Calculated properties

amorphous In-Zn mixed oxide with a molar In-to-Zn ratio of 1:2, O atom (bonded to 2 In and 1 Zn; to 2 In and 2 Zn without the defect; 2.63 Å from the defect) at an O vacancy holding one H (charge +1; as H on metal; the missing O was bonded to 3 In and 2 Zn; nearest metals Zn at 1.9 Å, In at 2.1 Å, In at 2.5 Å, In at 2.7 Å and Zn at 2.7 Å) by DFT (r2SCAN) (remark: such values missed their lab check; a learned potential made the glass) -> NQCC C_Q for ¹⁷O 4.45 MHz, quadrupolar asymmetry parameter η_Q 0.59
C [Fd-3m], Na_{i} defect, charge -1, no free-carrier scattering, 1e20 defects/cm³ by HSE06 (partly with r2SCAN force constants) + T-matrix and Boltzmann transport (remark: the same calculation in r2SCAN missed its lab check on dopants that give free carriers; from a small supercell, whose images affect the defect strongly) -> mean phonon-defect scattering rate τ⁻¹ at 4 THz from the force-constant perturbation V_K alone 1.0 ns⁻¹, mean phonon-defect scattering rate τ⁻¹ at 6 THz from the force-constant perturbation V_K alone 6.4 ns⁻¹, mean phonon-defect scattering rate τ⁻¹ at 8 THz from the force-constant perturbation V_K alone 27 ns⁻¹, mean phonon-defect scattering rate τ⁻¹ at 12 THz from the force-constant perturbation V_K alone 190 ns⁻¹, mean phonon-defect scattering rate τ⁻¹ at 16 THz from the force-constant perturbation V_K alone 200 ns⁻¹, mean phonon-defect scattering rate τ⁻¹ at 24 THz from the force-constant perturbation V_K alone 210 ns⁻¹
Ge(111):F with one F per top Ge, etch step (*Ge)3GeF + NH3(g) → (*Ge)3Ge(NH2) + HF(g) (NH3 replacing F), 1.25 nm² cell by r2SCAN+rVV10 -> d(Ge–N) of the new bond in the product 1.82 Å
InAlP2:Se (space group P-4m2) with Se substituting 1.56% of P, [Se_P] = 3.4×10²⁰ cm⁻³, ordered alloy, periodic array of neutral dopants, at the undoped r2SCAN lattice, no spin-orbit coupling by TASK on r2SCAN geometries (remark: not checked against measurements) -> Fermi-surface band velocity as a fraction of the undoped band's, corrected for folding by the dopant superlattice 1, spectral weight retained by the unfolded band at E_F 92 %, fraction of the band's weight on selenium at the Fermi surface 1.5 %, projection of the pristine host band onto the atom the dopant replaces, at the Fermi surface 0.7 %
the reaction Hf(NH)Cl2* → HfNCl2* + H* on Hf/N-terminated HfN(100) by harmonic transition-state theory on optB88-vdW//rev-vdW-DF2 (remark: the same calculation in rev-vdW-DF2 missed its lab check on barriers; the barrier may be too low, as DFT didn't follow the whole path) -> log10 k_fwd (s⁻¹) at 200 °C 3.4, log10 k_fwd (s⁻¹) at 300 °C 5.0, log10 k_fwd (s⁻¹) at 400 °C 6.1, log10 of the site-normalized backward rate constant in s⁻¹ at unit coverages, 300 °C 3.3
wurtzite-type Al0.67Sc0.33N with calcium substituted on 2.08% and silicon on 2.08% of the cation sites, stress-free, one quasi-random Al30Sc16SiCaN48 cell, uniform polarization reversal through the layered hexagonal structure by r2SCAN+rVV10 -> mean anion–cation relative displacement 1.057 Å, path-averaged dynamical charge of the anion -3.02 e
gas-phase oxidative addition Rh(hfac)(CO) + CH3CH2I → Rh(C2H5)(hfac)I(CO), hfac: hexafluoroacetylacetonate by transition-state theory with Eckart tunneling on PW6B95-D3(BJ)//ωB97X-D3(BJ) (remark: the same calculation in ωB97M-V missed its lab check on rates; overstated, as the saddle lies below the reactants; may be far slower at low pressure; backside and radical paths weren't searched) -> log10 rate constant (cm3 molecule-1 s-1, 100 °C, high-P limit) -9.9, log10 rate constant (cm3 molecule-1 s-1, 200 °C, high-P limit) -10.9, log10 rate constant (cm3 molecule-1 s-1, 300 °C, high-P limit) -11.7, log10 rate constant (cm3 molecule-1 s-1, 400 °C, high-P limit) -12.2
A-type La2O3, Co_{La} defect, net spin 5 μB at charge +1 and 4 μB at charge 0 by DFT (r2SCAN) -> ΔQ (+1/0) 2.39 amu^½ Å, largest single-atom relaxation between charge states +1 and 0 0.13 Å
bare TiN(100) surface, O atom (bonded to C and Si, and to Ti of the surface; O-C 1.41 Å, O-Si 1.83 Å, O-surface Ti 2.07 Å; one of 2 alike) of intact adsorbed Si(nPr)(OMe)3, coverage 0.56 per nm² by RPBE ΔSCF on r2SCAN+rVV10 geometries (remark: not checked against measurements; the hole is probably overscreened in this small cell) -> core-level O 1s binding-energy shift (relative to O bonded to C and Si in gaseous Si(nPr)(OMe)3, after adding the adsorbate-free surface's work function) -2.43 eV
rearranged bare β-Si3N4(0001) after HF adsorption to a coverage of 9.3 nm⁻², removal of one surface atom as NH3(g), 1.50 nm² cell by HSE06//r2SCAN+rVV10 (remark: not checked against measurements; a rebuilt layer, which a real surface needn't reach; an upper bound) -> minimum removal energy over the sites sampled, any ligands coming from the surface 0.30 eV
clean rutile TiO2 (110) surface, ordered monolayer of the phosphonic acid C7H9O3P (R-PO(OH)2 → RPO3H* + H*, R = benzyl, H* on a surface anion) by rev-vdW-DF2 (remark: this kind of calculation missed its lab check; sensitive to the slab's thickness; at one density or more, not every molecule is bonded to the surface; at one density or more, protons moved, so the layer isn't quite the equation's product) -> most stable coverage by energy per molecule (among 2.61, 3.49 and 5.23) 2.61 molecules/nm²
fluorinated monoclinic HfO2(-111), with 18.3 F per nm², Si atom (bonded to O and 3 C) of intact adsorbed SiMe3(OMe), coverage 0.76 per nm² by PBEsol ΔSCF on r2SCAN+rVV10 geometries (remark: its lab check passed, but had no case like this; the surface is metastable, as it has a lower form; a bond of the surface opens) -> Si 2p3/2 binding energy (referenced to the vacuum level of the adsorbate-free surface, calibrated to one measured line) 108.02 eV
the gas-phase silylation MoCl4 + Si2Cl6 → Mo(SiCl3)Cl3 + SiCl4 by PBE0-D3(BJ)//ωB97X-D3(BJ) (remark: not checked against measurements) -> ΔH of reaction at 298 K -15.1 kJ mol⁻¹
bixbyite O3Y2, (Si_{Y}–Va_{Y}) defect complex, charge -1, spin 1/2, on the Y site with 6 O at a mean 2.28 Å and the Y site with 6 O at a mean 2.28 Å, about C1 symmetry, nucleus: Y with 6 O at 2.19 to 2.53 Å, 2.19 Å from the atom with the most spin by r2SCAN on HSE06 geometries (remark: this charge is never the stable one) -> ∫(ρ↑ − ρ↓) dV over the atom's Voronoi cell -0.014 electrons
single Zn adatom on α-SiO2(101) (cristobalite) with 4.9 F nm⁻², unreacted with the surface by rev-vdW-DF2 (remark: the same calculation in r2SCAN+rVV10 missed its lab check) -> atomic binding energy to the surface, referenced to the atom in vacuum (positive if bound) 0.11 eV
the transition state for diffusion of H into the Ti(0001) surface, 1.9 H atoms/nm², between its most stable site up to 2.15 Å deep and that 2.15 to 4.3 Å deep by rev-vdW-DF2 (remark: magnetic, but relaxed without spin) -> height of H relative to the top atomic plane of the clean surface -1.08 Å, shortest H–Ti distance 1.82 Å, Bader effective charge of H -0.75 e
CH3CH2I(a) → CH2CH2I(a) + H(a) on the Ru(0001) surface with a preadsorbed chlorine density of 5.9 atoms/nm², 1.02 nm² cell by optB88-vdW//rev-vdW-DF2 (remark: the same calculation in rev-vdW-DF2 missed its lab check on clean surfaces' barriers; the barrier may be too high, as the path starts above the reactants' lowest state; any barrier to entering the layer is left out) -> TS energy vs. gas-phase reactant -0.03 eV
perovskite SrZrO3:Zn,Nb (1 Zn_Zr + 2 Nb_Zr per 8 f.u.), lowest arrangement found, stress-free, space group P-1, pseudocubic axes a ≤ b ≤ c, single domain at 0 K and fixed strain by DFT-LDA (remark: the same calculation in r2SCAN+rVV10 missed its lab check) -> average static dielectric constant 42.3, static dielectric constant along a 39.8, static relative permittivity along the b axis 44.9, ε_c(0) 42.1
amorphous In-Ga-Zn oxide (In:Ga:Zn = 3:1:1), O atom (neighbours Ga at 1.98 Å (which has 4 O), In at 2.05 Å (4 O), In at 2.06 Å (5 O), Zn at 2.11 Å (4 O); 1.87 Å from the defect) at an O vacancy (charge +2; the missing O was bonded to 3 In and 1 Zn; nearest metals Zn at 2.1 Å, In at 2.3 Å, In at 2.4 Å, In at 2.6 Å and Ga at 3.8 Å) by r2SCAN ΔSCF (remark: not checked against measurements; a learned potential made the glass; without the cell's charged background, about 0.2 eV higher per unit of positive charge) -> O 1s core-level binding energy shift relative to the O average in the defect-free film 1.48 eV
monoclinic O2Zr, (Sc_{Zr}–Va_{O}) defect complex, charge +2, spin 1/2, on the O site with 3 Zr at a mean 2.09 Å, about C1 symmetry, nucleus: Zr with 6 O at 2.03 to 2.26 Å, 3.61 Å from the atom with the most spin by PBEsol on HSE06 geometries (remark: the isotropic part lacks core polarization) -> ⁹¹Zr dipolar hyperfine term T (A∥ = a_iso + 2T) -0.32 MHz
non-crystalline In–Ga–Zn oxide with [In]:[Ga]:[Zn] = 4:1:1, O atom (bonded to 3 In and 1 Ga; 3.15 Å from the defect) at an O vacancy (charge +2; the missing O was bonded to 2 In and 1 Ga; nearest metals In at 2.5 Å, Ga at 2.6 Å, In at 2.6 Å, In at 3.2 Å and In at 3.5 Å) by HSE06 on r2SCAN geometries (remark: such values missed their lab check; a learned potential made the glass; the sign means little, as η is near 1) -> NQCC C_Q for ¹⁷O 2.50 MHz
non-crystalline In–Ga–Zn oxide with [In]:[Ga]:[Zn] = 1:3:2, O atom (neighbours Ga at 1.88 Å (which has 5 O), Ga at 2.01 Å (5 O), Ga at 2.03 Å (5 O), Zn at 2.18 Å (5 O)), defect-free, quenched sample 7, 1 eV broadening, energy scale calibrated to ZnO's measured peak by LAK with a full core hole on r2SCAN geometries (remark: not checked against measurements; a learned potential made the glass) -> cross section at the 1st of 2 maxima in the O K-edge NEXAFS spectrum 1.37 Mb, O K-edge XANES peak height (absolute cross section, 2nd of 2 peaks) 0.79 Mb
zinc blende SeZn, Se_{Zn} defect, net spin 0 μB at charge 0 and 1 μB at charge -1 by DFT (r2SCAN) (remark: a lower electronic state was found; from an extrapolated curve; such values missed their lab check) -> structural relaxation energy of the q = -1 state from the atomic positions of the q = 0 state 0.97 eV
bare (100)-oriented copper surface, ordered monolayer of the phosphonic acid C6H6F9O3P (R-PO(OH)2 → RPO3H* + ½ H2, R = 1H,1H,2H,2H-perfluorohexyl) by optB88-vdW on rev-vdW-DF2 geometries (remark: not checked against measurements; a small difference, which magnifies errors) -> ΔE per added molecule (2.25 → 2.63 molecules/nm², ΔE < 0 favorable) -2.6 eV, ΔE per added molecule (2.63 → 3.16 molecules/nm², ΔE < 0 favorable) -2.4 eV
CoSi2 [Fm-3m], Cl randomly substituted for Co, 2.9 per 100 lattice sites, or 9% of the Co sites, atoms at rest, averaged over directions by PBEsol + Kubo-Greenwood (remark: many defects may have changed form on relaxing) -> residual (zero-temperature) resistivity 78.9 micro-ohm cm, specific residual resistivity of the defects ρ_0/c 27 μΩ cm per % of sites
amorphous Ga-Zn mixed oxide with a molar Ga-to-Zn ratio of 1:2, O atom (neighbours Zn at 1.84 Å (which has 3 O), Zn at 1.98 Å (4 O), Zn at 2.00 Å (4 O), Zn at 2.02 Å (4 O); 3.3 Å from the defect) at an O vacancy (charge +2; the missing O was bonded to 4 Zn; nearest metals Zn at 2.4 Å, Zn at 2.5 Å, Zn at 2.7 Å, Zn at 2.8 Å and Zn at 3.2 Å), 1 eV broadening, energy scale calibrated to ZnO's measured peak by r2SCAN with a full core hole (remark: such values missed their lab check; a learned potential made the glass) -> photon energy at which the O K-edge absorption cross section first reaches 0.25 Mb 531.88 eV, O K-edge XAS intensity-weighted average energy (IWAE, 528–548 eV) 538.87 eV, photon energy of the 1st of 3 absorption maxima at the oxygen K edge 533.6 eV, O K-edge photoabsorption peak location (no. 2 of 3) 536.2 eV, O K-edge XAS peak energy E_peak (3rd of 3) 544.9 eV
HfF4(100), ligand transfer F* + BCl3 → Cl* + BFCl2, which hands Cl to a top Hf atom (originally bonded to 6 F; already with 2 Cl in place of as many F), 1.52 nm² cell by RPBE//r2SCAN+rVV10 (remark: not checked against measurements; other bonds change too) -> ΔE_rxn (separated reactants → separated products) 0.72 eV, reaction energy to the adsorbed products, referenced to the separated reactants, excluding desorption 0.97 eV, desorption energy of the volatile product -0.25 eV
the aqueous cleavage of the Zn-O bond of Zn(OH)(H2O)2-OZn(OH)(H2O)2 (a cluster model of an oxide of In, Ga, Zn or Sn, such as IGZO or ITO) by two HF, 3 further explicit waters, etchant at 1 mol/L, its parts already together, a path on which the metal first binds the new group by PBE0-D3(BJ)/SMD//B3LYP-D4 (remark: this method missed its lab check; includes the metal's uptake of water; the metal may hold too few waters; forms with a further bridge, which can be much lower, were left out) -> Gibbs free energy of the reactant complex relative to the separated reactants at 25 °C -58.9 kJ mol⁻¹, ΔG‡(TS1) vs. separated reactants (Zn–F formation, 25 °C) -38.8 kJ mol⁻¹, ΔG of TS2 vs. separated reactants (Zn–F formation, 25 °C) -38.5 kJ mol⁻¹, Gibbs free energy change at 25 °C from the separated reactants to the second intermediate, with the bond intact and a new non-water ligand on the metal center -65.3 kJ mol⁻¹, free energy of the H-transfer transition state TS3 relative to the isolated reactants at 25 °C -54.0 kJ mol⁻¹
Si dangling bond with N_3 back-bonding and an added Cl, near the Si3N4/Al0.25Ga0.75N interface on the polar faces, 5.1 Å into the amorphous Si3N4 from interface 2, the N face, (000-1), of Al0.25Ga0.75N against Si3N4 by DFT (r2SCAN) (remark: one site in one model; the site was built around H, so may be tight; a lower structure may be missing; not checked against measurements) -> reaction energy ΔE of passivation by atom exchange with Cl2 molecules, for a Fermi level in the middle of the Al0.25Ga0.75N band gap (ΔE < 0 if exothermic) -2.43 eV, reaction energy of passivation by HCl with 1/2 H2 released (negative if exothermic), E_F at mid-gap of Al0.25Ga0.75N -1.46 eV
(2×1)-O/W(110) with 1/2 ML of O at 3-fold sites, reaction H2 → H* + H* (dissociative adsorption), 1.13 nm² cell by r2SCAN+rVV10 (remark: this method missed its lab check on barriers; a barrierless path may exist) -> transition-state energy relative to the adsorbed state 0.06 eV, TS energy vs. separated reactants 0.00 eV, reverse reaction barrier 1.10 eV, overall activation energy, largest rise from any state to a later one 0.06 eV
gas-phase ion-pair formation e⁻ + MnCp(CO)2(NCMe) → MnCp(CO)(NCMe)⁻ (rearranged) + CO⁺ + e⁻, NCMe: acetonitrile by B2GP-PLYP-D3(BJ)//ωB97X-D3(BJ) (remark: not checked against measurements; the double hybrid and the other functionals disagree; a ground state's spin is unsure) -> thermochemical threshold at 0 K 16.38 eV
isolated Mg adatom on clean β-Mo2N(001) by rev-vdW-DF2 -> shortest distance to an Mo atom at the most stable adsorption site 2.91 Å, elevation above the unadsorbed surface's outermost atom at the energetically lowest site 1.70 Å, Bader charge at the lowest-energy site 0.86 e, adatom spin moment magnitude (Hirshfeld) at the preferred adsorption site 0.00 μ_B